* gaseous CuO, name: copper monoxide: ωB97X-D3(BJ) q_Hirshfeld(Cu) 0.42 e, q_Hirshfeld(O) -0.42 e, Hirshfeld spin population on the Cu atom 0.06, Hirshfeld spin population on the O atom 0.94
* monoclinic HfO2 (P2_1/c), nearest-neighbor Al_{Hf}–F_{i} pair, charge -2, on the O site with 3 Hf at 2.04 to 2.14 Å, atom: F with 3 Hf at 2.14 to 2.49 Å, 7 O at 2.37 to 2.75 Å and 1 Al at 2.68 Å, part of the defect: HSE06 ΔSCF on r2SCAN geometries (remark: such values missed their lab check, which had only other elements) F 1s core-level binding energy shift relative to substitutional F on the O site in charge state +1 -2.09 eV